DFT results

Q: What does r²SCAN+rVV10 give for an unsupported (110) nanosheet comprising 6 cationic layers of t-HfO2 (P42/nmc) (indices based on a 3.6 × 3.6 × 5.2 Å unit cell, +3% in-plane biaxial strain, no adsorbates, symmetry imposed) (remark: not checked against measurements)?
A: The normal stress along the film's 5.19 Å in-plane cell edge for bulk material under identical strain (compression negative) is 14.14 GPa, the bulk in-plane stress normal to the 5.19 Å cell axis at the film's strain (negative if compressive) is 9.07 GPa and the abs(σxy) of the bulk at equal strain (x ∥ 5.19 Å cell edge, xy = film plane) is 0.00 GPa.

Q: What does r²SCAN+rVV10 give for an O atom (bonded to C and Hf, and to Ru of the surface; one of 3 alike) of intact adsorbed Hf(OMe)4 on bare Ru(0001) slab (at a coverage of 0.99/nm²)?
A: The length of the O–C bond is 1.41 Å, the length of the O–Hf bond is 2.10 Å, the d(O–Ru_surf) is 2.15 Å and the perpendicular height above the outermost heavy atom of the adsorbate-free substrate is 2.2 Å.

Task: estimate the ωB97M-V//ωB97X-D3(BJ) result for gaseous GeCl4(py) (name: tetrachloro(pyridine)germanium) (remark: not checked against measurements; DFT may falsely share the charge between the ion's pieces).
Answer: IE_ad (cation made up of loosely associated fragments) 8.92 eV

Q: What does r²SCAN on HSE06 geometries give for P on Si's site next to a vacancy of Si in α-quartz SiO2 in P3221 (charge 0, spin 1/2, about C1 symmetry, nucleus: Si with 4 O at 1.61 to 1.62 Å, 3.11 Å from the atom with the most spin) (remark: the isotropic part lacks core polarization)?
A: The isotropic hyperfine constant a(²⁹Si) is 0.05 MHz and the ²⁹Si anisotropic hyperfine parameter b (with A∥ = a + 2b) is -0.41 MHz.

Q: What does PBE0-D3(BJ) on r²SCAN+rVV10 geometries give for the reaction Si-Si + NH3 → Si-NH2 + H-Si of one molecule with one Si-Si bond in Si40C44H60 model of a-SiC:H at 42 at% H (Si–Si scission at a site chosen as representative, 2.21 Å bond, target Si bound to 1 H, 2 C and 1 Si, leaving-group Si to 3 C and 1 Si at 88°, 100° and 115° to the cleaved bond) (remark: not checked against measurements; the glass is a bond-switching model)?
A: The energy of the pre-reaction complex relative to the gas-phase molecule and the bare glass is -0.06 eV.

Q: What does harmonic transition-state theory on RPBE//rev-vdW-DF2 give for the reaction Ti(CH3CH(CH2)CH3)F3* → TiF3* + CH3CH(CH2)CH3* on Al-terminated γ-TiAl(110)?
A: The log10(kf/s⁻¹) at 200 °C is 3.5, the log10(kf/s⁻¹) at 300 °C is 5.3 and the log10(kf/s⁻¹) at 400 °C is 6.6.

Q: What does optB88-vdW//PBE0-D3(BJ) give for the gas-phase reaction W(C6H6)2 → W(cyclo[CCHCHCHCHCH])(C6H6) + H (remark: not checked against measurements)?
A: The molar enthalpy of reaction at 298 K is 389.7 kJ mol⁻¹.

Task: estimate the ωB97M-V//ωB97X-D3(BJ) result for the gas-phase dissociative ionization e⁻ + GaMe(nBu) → GaMe + nBu⁺ (rearranged) + 2 e⁻ (remark: not checked against measurements).
Answer: minimum energy thermochemically required for the reaction at 0 K 8.14 eV

Q: What does r²SCAN-D4//ωB97X-D3(BJ) give for the gas-phase dissociative electron attachment e⁻ + SnH2(NMe2)2 → SnH(NMe2)2⁻ + H (remark: not checked against measurements)?
A: The minimum energy thermochemically required for the reaction at 0 K is 0.80 eV.

Task: estimate the RPBE result for the asymmetric 48.9° grain boundary (1 -4 0)/(-10 -2 7) (Σ51) in L12 Al3Li (remark: not checked against measurements).
Answer: GBE 0.53 J m⁻²

Task: estimate the r²SCAN result for wurtzite Al0.67Sc0.33N with Si on 12.5% of the cation sites and compensating vacancies on 4.17% of the cation sites (stress-free, one quasi-random Al24Sc16Si6N48 cell, single domain) (remark: not checked against measurements).
Answer: piezoelectric modulus e33 2.09 C/m², piezoelectric modulus e31 -0.48 C/m², piezoelectric modulus e15 -0.26 C/m² and effective e31 of a clamped film -1.54 C/m²

Q: What does r²SCAN give for Ag2LiGe in Fm-3m, No. 225 (DFT-r2SCAN optimised crystal structure)?
A: The average Fermi velocity is 10.9 ×10⁵ m/s.

Task: estimate the PBEsol + Boltzmann transport with a constant mean free path result for NiZr2P in P21/m, No. 11 (relaxed using the r2SCAN functional, b the shortest axis and c the longest) (remark: the same calculation in r2SCAN missed its lab check; so anisotropic that a polycrystal's value can lie far from the mean).
Answer: directionally averaged low-field Hall coefficient R0 at T = 295 K -0.305 ×10⁻¹⁰ m³/C

Q: What does PBEsol on r²SCAN geometries give for the recoil ejection of Mo from the surface of initially clean Mo(110) surface with H at a coverage of 3.6 × 10¹⁴ cm⁻² (kick along the outward normal to the Mo atom, which has 10 Mo-Mo and 1 Mo-H bonds to the surface and lies 1.07 Å below the highest atom, 0.84 nm² cell at 0 K) (remark: the same calculation in r2SCAN missed its lab check on differences between elements' cohesive energies)?
A: The neutral Mo removal energy at frozen geometry is 9.14 eV.

Task: estimate the r²SCAN+rVV10 result for HNMe2 adsorbed on bare MgO(100) (non-dissociative adsorption, θ = 0.71 nm⁻²).
Answer: total Bader charge summed over the adsorbate atoms, net of nuclear charge -0.03 e and vacuum level shift upon adsorption -0.41 eV

Q: What does r²SCAN give for substitutional Al next to F at an interstitial site in Ge (expt. lattice, Q = 0) (remark: such values missed their lab check; one k-point can split like atoms by about 0.3 eV)?
A: The initial-state Ge 2p core-level binding energy shift relative to the pristine crystal for an atom 2.6 Å from the defect center is -0.63 eV, the Ge 2p binding energy shift from the defect-free crystal in the initial-state approximation, for one atom 2.7 Å from the defect centre (lower value of 2 site types at this distance) is -0.58 eV, the initial-state Ge 2p core-level shift (CLS, binding-energy scale) from pristine bulk for one atom in the shell 2.7 Å from the defect center, higher in value of the shell's 2 site classes is 0.72 eV, the initial-state Ge 2p core-level binding energy shift relative to the pristine crystal for an atom 2.8 Å from the defect center is -0.57 eV, the Ge 2p ΔBE (initial state, defective minus perfect crystal, 2-atom average at 3.8 Å from the defect center) is 0.04 eV and the mean Ge 2p BE shift vs. defect-free bulk in the initial-state approximation (2 atoms 3.9 Å from the defect centre, lower-valued of 2 groups at this distance) is -0.01 eV.

Q: What does GGA-PBEsol give for erbium-doped Hf0.5Zr0.5O2 in the polar Pca2_1 phase, Er on 6.25% of cation sites with compensating V_O on 1.56% of O sites (single-domain (001) epitaxial film at +2% in-plane biaxial strain, single Hf15Zr15Er2O63 SQS, 1 ∥ long axis, 3 ∥ polarization defined relative to the fluorite phase) (remark: not checked against measurements)?
A: The piezoelectric modulus e33 is -1.89 C/m², the piezoelectric modulus e31 is -2.52 C/m², the piezoelectric modulus e32 is -1.78 C/m², the piezoelectric modulus e15 is -0.50 C/m² and the piezoelectric modulus e24 is 0.51 C/m².

Task: estimate the scalar-relativistic Hartree-Fock result for an isolated neutral Ag–Sn atom pair (head-on impact, CM-frame energies, lowest electronic state obtained) (remark: not checked against measurements).
Answer: classical turning point at 1000 eV 0.718 Å and classical turning point at 3000 eV 0.519 Å

Q: What does a collision-limit estimate on ωB97M(2)//PBE0-D3(BJ) give for the gas-phase reaction NbF4(OtBu) → NbF4 + OtBu (remark: not checked against measurements)?
A: The log10 of an upper bound on the high-pressure rate constant in s⁻¹ at 200 °C is -25.5, the log10 of an upper bound on the high-pressure rate constant in s⁻¹ at 300 °C is -17.6 and the log10 of an upper bound on the high-pressure rate constant in s⁻¹ at 400 °C is -12.1.

Q: What does PBE0-D3(BJ)/SMD//B3LYP-D4 give for the aqueous Si(OSiH3)(OH)2-OSiH3 + H3PO4 + H3O⁺ reaction (Si–O cleavage, SiO2 cluster model) (3 extra explicit H2O, [preassociated etchant] = 1 M, associative mechanism) (remark: this method missed its lab check; the change with temperature is unreliable)?
A: The log₁₀(k_TST/s⁻¹) per bond (80 °C, [preassociated etchant] = 1 M) is 1.7 and the log₁₀(k_TST/s⁻¹) per bond (160 °C, [preassociated etchant] = 1 M) is 1.7.

Q: What does ωB97M-V//ωB97X-D3(BJ) give for the gas-phase dissociative ionization e⁻ + GeH3Me → GeH2Me + H⁺ + 2 e⁻ (remark: not checked against measurements)?
A: The minimum energy thermochemically required for the reaction at 0 K is 17.02 eV.

Task: estimate the r²SCAN+rVV10 result for Cl substitutional at the Bi site of freestanding single-layer BiOCl (remark: not checked against measurements).
Answer: E^f[D^0] with Cl2 gas and solid Bi as reservoirs 5.97 eV

Q: What does PBE0-D3(BJ)/SMD//B3LYP-D4 give for the aqueous cleavage of the Ge-Ge bond of Ge(GeH3)2(OH)-GeH3 (a cluster model of germanium) by OH⁻ (3 further explicit waters, etchant at 1 mol/L, associative path) (remark: this method missed its lab check; ωB97M-V's barriers for Ge and SiGe are far above those from measured etch rates)?
A: The Δ‡G at 25 °C (greatest increase from the reactants or any preceding local minimum) is 83.1 kJ mol⁻¹ and the common logarithm of the transition-state theory (TST) rate per bond per second in 1 molar etchant at 25 °C is -1.8.

Q: What does BEEF-vdW on rescaled rev-vdW-DF2 geometries give for the Al(111) slab with a single I-for-Al substitution at 4.7 Å depth (remark: the same calculation in rev-vdW-DF2 missed its lab check on pure metals)?
A: The formation energy of substitutional I on the Al site relative to HI(g) − 1/2 H2(g) and Al(s) is 2.74 eV.